Simulation summary

crystal & symmetry & case & method & remark & result \\
\hline
Au2CsO2Rb & Immm & - & GGA-PBEsol & - & volume 24.9 Å³/atom \\
MgGa2 & - & (0001) film, about 10 Å thick, with In for the outermost Ga & TASK & doubtful & density of states within about 0.2 eV of the Fermi level 0.291 states/eV per atom \\
CdCu3Mg2Y3 & Amm2 & - & HSEsol & - & volume 20.8 Å³/atom \\
MgPbS3Sn & P3m1 & neutral V_Pb defect, 24-atom supercell, referenced to the pure elements & r2SCAN+SOC & - & formation energy 0.60 eV \\
vacancy-ordered double perovskite Cl6Cs2Te & - & - & GGA-PBEsol & - & formation energy -1.41 eV/atom \\
AlTi3Zn & C2/c & In_Al defect, site fraction 1/6 & r²SCAN & - & substitution energy 0.34 eV \\
Co2InY2 & P4/mbm & - & PBEsol+SOC & - & density of states within about 0.4 eV of the Fermi level 0.993 states/eV per atom; largest orbital moment on one atom, in size 0.037 μB \\
BiFeO3 & R-3 & Sn_Bi defect, site fraction 1/8 & vdW-DF-cx & doubtful: it includes the strain energy of another functional's geometry & substitution energy -0.56 eV \\
La2PdO2 & I4/mmm & (100) surface, 5.9 Å film & r²SCAN & - & surface energy 1.01 J/m2 \\
GeSb2Zr6 & P31m & - & GGA-PBEsol & - & density of states within about 0.4 eV of the Fermi level 0.625 states/eV per atom \\
In5TaTi6 & Cmmm & Sn_In defect (site 1 of 3), 10% Sn substitution & r²SCAN & - & density of states within about 0.4 eV of the Fermi level 0.892 states/eV per atom \\
InSbO3 & R-3 & sheet, 2 layers & r2SCAN+D3(BJ) & - & ionization potential 5.75 eV \\
MnNi5 & P-62m & (10-10) surface, 3.7 Å film & r²SCAN & - & work function 4.25 eV \\
AuCuIn2Te4 & I-42m & Zn_In defect, site fraction 1/8 & HSE & - & calculated widest gap near the Fermi level 0.507 eV; calculated gap between filled and empty levels 0.000 eV \\
AsC2Hf4Te(11-20) surface & P-6m2 & 3.4 Å thick layer & HSE & - & density of states within about 0.2 eV of the Fermi level 0.426 states/eV per atom \\
Pd4S & P-42_1c & - & GGA-PBEsol & - & volume 14.4 Å³/atom \\
Li2MnO6Te & C2 & neutral V_O defect (site 2 of 3), supercell size: 30 atoms & r2SCAN+rVV10 & - & net spin moment of the cell 9 μB; largest spin moment on one atom 2.625 μB \\
Ge5Si & P-62m & - & HSE & - & lattice constant a 6.880 Å; lattice constant c 6.554 Å; density 4.836 g/cm³; mean distance to the nearest neighbour 2.415 Å; shortest distance between two atoms other than H 2.374 Å \\
AgCuIn2S4 & I-42m & - & r²SCAN & - & calculated band gap 0.31 eV \\
CrITe2 & C2/m & neutral I_Te defect (next to 1 Cr and 2 Te), 24-atom supercell, referenced to the pure elements & HSE06+D3(BJ) & doubtful: it includes the strain energy of another functional's geometry & formation energy 0.47 eV \\
Cu4Ga3O8Sc & P2/m & neutral Cu_i defect, supercell size: 32 atoms & r²SCAN & - & largest shift of a host atom 0.305 Å \\
O6PbSc2Zr & R3 & neutral V_Sc defect (site 2 of 2), supercell size: 70 atoms & GGA-PBEsol & - & net spin moment of the cell 1 μB; largest spin moment on one atom 0.185 μB \\
AlAs3GaIn(11-20) surface & P3m1 & 10.3 Å thick layer & SCAN & - & ionization potential 5.23 eV \\
Au2MoPd2(10-10) surface & P-3m1 & 7.2 Å thick layer & GGA-PBEsol & - & work function 4.98 eV \\